Calculated properties

| Formula | Case | Theory | Bader atomic charge q(Al) in the electronic ground state [e] | Bader charge on core-ionised Al, counting the hole's positive charge [e] |
|---|---|---|---|---|
| clean α-Al2O3(0001) slab | surface Al atom (bonded to 3 O, and to N of the adsorbate; 0.3 Å above the adsorbate-free surface's top heavy atom) beside intact adsorbed HNMe2, surface concentration Γ = 0.73 nm⁻² | r2SCAN on r2SCAN+rVV10 geometries | 2.46 | 2.94 |